crystal & symmetry & functional & remark & result \\
\hline
Sr4Ir6O19 & I23 & DFT-HSE06 & - & computed smallest direct band-gap energy E_g,dir 0.56 eV \\
GeH3SBr3 & Pc & DFT-HSE06 & - & computed smallest direct band-gap energy E_g,dir 1.90 eV; computed E_g (with SOC) 1.86 eV \\
Ni2CoCl6 & C2/m & DFT-HSE06 & - & computed smallest direct band-gap energy E_g,dir 4.23 eV \\
C15H21Br3 & R3 & r²SCAN+rVV10 & - & computed smallest direct band-gap energy E_g,dir 3.76 eV \\
Li2MnSnO4 & I-4m2 & DFT-HSE06 & - & computed smallest direct band-gap energy E_g,dir 2.17 eV; computed E_g (with SOC) 2.03 eV \\
Fr2KYF6 & Fm-3m & DFT-r2SCAN & - & computed smallest direct band-gap energy E_g,dir 7.19 eV; computed E_g (with SOC) 7.07 eV; computed smallest direct gap including spin–orbit coupling (SOC) 7.07 eV \\
Ra2La2MnW2O12 & R-3m & r²SCAN+U & - & computed smallest direct band-gap energy E_g,dir 1.80 eV; computed E_g (with SOC) 1.75 eV \\
Er(HSO4)3 & P21/c & DFT-HSE06 & 4f levels left out & computed smallest direct band-gap energy E_g,dir 8.15 eV \\
KBS2O8 & P4/ncc & DFT-r2SCAN & - & computed smallest direct band-gap energy E_g,dir 7.29 eV \\
half-Heusler GdNiBi & - & DFT-HSE06 & - & computed smallest direct band-gap energy E_g,dir 1.22 eV; computed E_g (with SOC) 0.27 eV \\
beta-BiFeO3 & - & DFT-HSE06 & - & computed smallest direct band-gap energy E_g,dir 2.99 eV; computed E_g (with SOC) 2.78 eV \\
CsRbTl2Te2 & P-3m1 & DFT-HSE06 & - & computed smallest direct band-gap energy E_g,dir 2.26 eV; computed E_g (with SOC) 1.44 eV; computed smallest direct gap including spin–orbit coupling (SOC) 1.62 eV \\